DFT results

When spinel LiTi₂O₄ (bands: r2scan, kelvin: 600) is calculated with r2SCAN+DMFT on the frontier bands at 600 K, paramagnetic, the paramagnetic gap from DMFT on the frontier bands is 0.0 eV, the mass renormalization m*/m_DFT from DMFT on the frontier bands is 1.5 and the long-lived local moment along one axis from paramagnetic DMFT on the frontier bands is 0.2 Bohr magnetons.